Computed values

formula & space group & case & method & remark & result \\
\hline
VHf2Se6 & P-31m & - & r²SCAN+rVV10 & - & net spin moment 0.13 μB per atom \\
Rh2AgSn4 & R-3m & - & PET-MAD-S 1.6 (machine-learned potential) & - & stiffness matrix element C44 36.23 GPa; Poisson's ratio νH in the Hill approximation 0.371; longitudinal wave speed cL in a polycrystal 3.776 km/s; polycrystalline transverse sound velocity 1.707 km/s; ΘD (elastic) 207.1 K \\
Pd2CuIn & P4/mmm & - & mBEEF & - & density of states N(E) averaged over approximately EF ± 0.4 eV 0.241 states/eV per atom \\
Ca2Ag5Zn2 & P4/mmm & gallium-for-zinc substitution (Ga_Zn), 1 in 8 & HSE06 & - & density of states N(E) averaged over approximately EF ± 0.4 eV 0.329 states/eV per atom \\
ScPtGaAl & Cmc21 & - & MACE-MPA-0 (machine-learned potential) & - & formation enthalpy -0.93 eV atom⁻¹ \\
MnCo2Fe3 & P-3m1 & - & vdW-DF-C09 & - & density of states N(E) averaged over approximately EF ± 0.4 eV 1.161 states/eV per atom; DOS spin polarization near EF 6.15 %; highest spin moment of any atom 2.550 μB \\
Ag2GaAl6 & C2/m & - & rMS-RPBEl & - & density of states N(E) averaged over approximately EF ± 0.4 eV 0.409 states/eV per atom \\
Nb5Sn (100) & Cmmm & 4.6 Å film & HSE03 & - & work function Φ 4.47 eV \\
ordered CdS0.25Se0.75 & C2/m & - & r²SCAN & doubtful: the gap is so narrow that the bands may be crossed or inverted & calculated minimum direct band gap 0.170 eV \\
cubic AlF3 & - & germanium-for-aluminum substitution (Ge_Al), 1 in 16 & PBEsol & - & substitutional energy 7.07 eV \\
Zr8Cr3Pt & C222 & - & PBEsol & - & ρ 7.857 g/cm^3; nearest-neighbor distance averaged over all atoms 2.730 Å; unit cell dimension a 5.429 Å; unit-cell parameter b 9.158 Å; cell parameter along the c axis 9.188 Å; mean interatomic distance between chromium and its 10 nearest neighbouring atoms 2.751 Å \\
CaLaPt2Ni6B2 & P6/mmm & neutral calcium on the platinum site (Ca_Pt), 36-atom cell & r²SCAN & - & average outward displacement of the defect's nearest neighbors 0.091 Å; maximum change in position of a host atom 0.223 Å \\
RhSi2 & Cmce & neutral silicon monovacancy (V_Si) (4-fold site), 48-atom cell, Si-rich & PBEsol & doubtful & formation enthalpy 2.11 eV \\
β-Nb2C & P-31m & - & HSE06 & - & density of states N(E) averaged over approximately EF ± 0.4 eV 0.305 states/eV per atom \\
InGa2As3 & C2 & - & HSE06 & - & minimum atomic pair distance r_min 2.456 Å \\
Ag2ZnSiO4 & Pc & beryllium-for-zinc substitution (Be_Zn), 1 in 4 & DD-RSH-CAM & - & calculated largest energy gap near the Fermi level 3.769 eV; calculated electronic gap between occupied and empty levels 3.769 eV \\
TmAl3B4O12 & R32 & nitrogen-for-oxygen substitution (N_O) (site 1 of 3), 1 in 24 & SevenNet-l3i5+D3(BJ) (machine-learned potential) & - & substitutional energy 5.39 eV \\
Sn3Ge2Si7 & Cm & - & PBEsol & - & formation enthalpy 0.10 eV atom⁻¹ \\
Na4MgSi2Se6 & C2 & neutral magnesium on the sodium site (Mg_Na) (site 3 of 4), 26-atom cell, from the pure elements & PET-OMat-S+D3(BJ) (machine-learned potential) & - & formation enthalpy 0.78 eV \\
YTi2S4I & P4/mmm & (101) surface, 8.3 Å film & PBEsol & doubtful: the cells may differ in a second way, such as a distortion that only some of them made, so their differences needn't come from the stated change & surface energy per unit area 0.12 J m-2 \\
Bi3SbS6 & Cmc21 & (110) surface, 8.5 Å film & sX-LDA & - & ionization potential 5.77 eV \\
L10 NiFe & - & manganese-for-iron substitution (Mn_Fe), 1 in 16 & PBEsol & - & substitutional energy 0.31 eV \\
TiRhPtAu & I-4m2 & (100) surface, 9.9 Å film & HSE06 & doubtful: it includes the strain energy of another functional's geometry & surface energy per unit area 2.13 J m-2 \\
YHBrI & P63mc & sheet, 1 layer & rVV10 & doubtful & electron affinity (EA) 2.85 eV \\
ScOF & P41212 & selenium-for-oxygen substitution (Se_O), 1 in 16 & HSE06 & - & calculated largest energy gap near the Fermi level 4.687 eV; calculated electronic gap between occupied and empty levels 4.687 eV \\
Mg2Zn3S4Se & Cm & (010) surface, 7.8 Å film & HISS+SOC & - & ionization potential 7.17 eV \\
La4SbSe2S (110) & Imma & 15.2 Å film & HSE06 & doubtful: it includes the strain energy of another functional's geometry & surface energy per unit area 0.48 J m-2 \\
Y3AuZn2 (11-20) & P-3m1 & 10.0 Å film & HSE06 & - & work function Φ 3.51 eV \\
NbWS3Se & P21/m & sheet, 2 layers & HSE06+D3(BJ) & - & density of states N(E) averaged over approximately EF ± 0.2 eV 0.298 states/eV per atom \\
Hf4GeC2Bi & P-6m2 & - & PBEsol & - & cell volume per atom 16.6 A^3/atom \\
Sc2Rh4ZnGe & C2/m & - & r²SCAN & - & unit cell dimension a 7.562 Å; unit-cell parameter b 4.368 Å; cell parameter along the c axis 7.566 Å; ρ 9.012 g/cm^3; nearest-neighbor distance averaged over all atoms 2.653 Å; mean interatomic distance between germanium and its 8 nearest neighbouring atoms 2.655 Å \\
ordered Nb3Al0.5Ga0.5 & Pm-3 & neutral niobium on the gallium site (Nb_Ga), 32-atom cell & PBEsol & - & density of states N(E) averaged over approximately EF ± 0.4 eV 1.124 states/eV per atom \\